{"formula": "transition state of the gas-phase protolysis TaCp(CO)4 + N2H4 → Ta(NH2NH)(CO)4 + CpH", "case": "S = 0 pathway", "xc": "ωB97X-D3(BJ)", "breaking Ta–C bond length [Å]": 2.73, "Mayer bond index of the breaking Ta···C bond": 0.66, "breaking H–N bond length [Å]": 1.44, "Mayer bond index of the breaking H···N bond": 0.28, "length of the forming Ta–N bond [Å]": 2.18, "MBO of the forming Ta–N bond": 1.09}